Simulation summary

hydroxylated α-cristobalite SiO2(101) (single silanols, 4.9 OH/nm²), band of the O-H stretch of hydrogen-bonded OH bonded to Si (one mode per cell) at the reacting site after the step O-HfCl3* + MeOH → O-HfCl2(OMe)* + HCl (earlier: HfCl4 binds at O-H and loses Cl as HCl), 1.6 nm² cell; GGA-PBEsol (remark: not checked against measurements; the product may have lower forms); infrared intensity per cell for polarization perpendicular to the surface 210 km/mol